Simulation summary

Zn5Ga [P-6m2], -4.5% uniaxial strain along [1-100], other dimensions held | PBEsol | uniaxial stress, positive in tension: -7.771 GPa
Ge2SiN4 [No. 122], +3% [100] uniaxial strain, lateral dimensions fixed | PBE | uniaxial stress, positive in tension: 8.630 GPa